Task: estimate the HSE06 result for the (110) surface of FePd2Au (P4/mmm) (7.8 Å film).
Answer: DOS near EF (about ±0.2 eV) 0.301 states/eV per atom and electron spin polarization in an energy window around EF -25.47 %

Task: estimate the PBEsol result for a (101̄0)-oriented surface of C14 HfFe₂ (thickness t = 8.4 Å).
Answer: DOS near EF (about ±0.2 eV) 1.044 states/eV per atom, electron spin polarization in an energy window around EF -9.32 % and highest spin moment of any atom 2.106 μ_B

Q: What does HSE06 give for a (110)-oriented surface of HfTa₄Nb₅ (#123) (thickness t = 9.3 Å) (remark: doubtful)?
A: The DOS near EF (about ±0.2 eV) is 1.081 states/eV per atom.

Q: What does HISS give for a (110)-oriented surface of TaFe (#221) (thickness t = 4.3 Å)?
A: The DOS near EF (about ±0.2 eV) is 0.378 states/eV per atom, the electron spin polarization in an energy window around EF is -37.22 % and the highest spin moment of any atom is 2.433 μ_B.

Task: estimate the PBEsol result for a (010)-oriented surface of La₆GeTe₅ (#12) (thickness t = 13.5 Å).
Answer: DOS near EF (about ±0.2 eV) 0.606 states/eV per atom

Q: What does HSE12 give for a film with its surfaces parallel to the (101̄0) planes of SrPt₂CuSi₂ (thickness ≈ 11 Å, indices referred to the ordered cell, Pd substituted for the outermost Pt) (remark: doubtful)?
A: The DOS near EF (about ±0.2 eV) is 0.258 states/eV per atom.

Q: What does GAM give for nickel carbide (#182)?
A: The DOS near EF (about ±0.2 eV) is 0.609 states/eV per atom.

Q: What does r2SCAN give for Ta₄Rh (#87)?
A: The DOS near EF (about ±0.2 eV) is 0.638 states/eV per atom.

Q: What does r2SCAN give for the (100) surface of ScMo5 (C2/m) (14.3 Å film)?
A: The DOS near EF (about ±0.2 eV) is 0.847 states/eV per atom.

Task: estimate the vdW-DF3-opt2 result for a (101̄0)-oriented surface of Ca₂PdAl₃ (#194) (thickness t = 4.8 Å).
Answer: DOS near EF (about ±0.2 eV) 0.949 states/eV per atom

Q: What does r2SCAN+SOC give for a (110)-oriented surface of CaLa₂Pt₂PdSn₃ (#38) (thickness t = 7.9 Å) (remark: doubtful)?
A: The DOS near EF (about ±0.2 eV) is 0.496 states/eV per atom.

Task: estimate the r2SCAN+SOC result for a (101̄1)-oriented surface of ThCd₂ (#191) (thickness t = 10.6 Å) (remark: doubtful).
Answer: DOS near EF (about ±0.2 eV) 0.710 states/eV per atom

Q: What does SOGGA give for a (100)-oriented surface of Ca₈RhAg₂ (#12) (thickness t = 8.7 Å)?
A: The DOS near EF (about ±0.2 eV) is 0.721 states/eV per atom.

Q: What does HSE06 give for a (001)-oriented surface of Mg₅MnPt₆ (#71) (thickness t = 12.4 Å) (remark: doubtful)?
A: The DOS near EF (about ±0.2 eV) is 0.243 states/eV per atom and the electron spin polarization in an energy window around EF is 15.96 %.

Q: What does PBEsol give for a (001)-oriented surface of PdAgF₄ (#14) (thickness t = 5.6 Å) (remark: doubtful: a missing or small moment may come from starting with too little spin, or none)?
A: The DOS near EF (about ±0.2 eV) is 1.082 states/eV per atom.

Task: estimate the PBEsol result for the (11-20) surface of ScAuGa (P63/mmc) (6.6 Å film) (remark: doubtful).
Answer: DOS near EF (about ±0.2 eV) 0.853 states/eV per atom

Q: What does HISS give for a (112̄0)-oriented surface of Ti₂GaN (#160) (thickness t = 8.9 Å)?
A: The DOS near EF (about ±0.2 eV) is 0.378 states/eV per atom.

Q: What does PBEsol+SOC give for MnNi₂Al₃ (#123)?
A: The DOS near EF (about ±0.2 eV) is 0.437 states/eV per atom, the highest spin moment of any atom is 2.062 μ_B and the highest atom-resolved orbital moment mL in absolute value is 0.023 μ_B.

Task: estimate the rVV10 result for a free-standing 2D crystal of TiMoReS₆ (#8) (1 layer thick).
Answer: DOS near EF (about ±0.2 eV) 0.222 states/eV per atom

Q: What does LDA give for a (100)-oriented surface of BaNiSnGe₂ (#107) (thickness t = 9.1 Å) (remark: doubtful)?
A: The DOS near EF (about ±0.2 eV) is 0.448 states/eV per atom.

Task: estimate the HSE06 result for a (001)-oriented surface of ZrPdIn₂ (#63) (thickness t = 10.4 Å).
Answer: DOS near EF (about ±0.2 eV) 0.498 states/eV per atom

Q: What does HSE06 give for a (101̄0)-oriented surface of CoMoP₂ (#194) (thickness t = 14.2 Å)?
A: The DOS near EF (about ±0.2 eV) is 0.379 states/eV per atom.

Q: What does PBEsol give for the (001) surface of MnRhP (Pnma) (10.5 Å film)?
A: The DOS near EF (about ±0.2 eV) is 0.446 states/eV per atom, the electron spin polarization in an energy window around EF is -0.93 % and the highest spin moment of any atom is 3.459 μ_B.

Q: What does HSE06 give for a (100)-oriented surface of Ta₄FeCo (#97) (thickness t = 12.1 Å) (remark: doubtful: the k-mesh, or the interpolation on it, may be too coarse)?
A: The DOS near EF (about ±0.2 eV) is 0.720 states/eV per atom.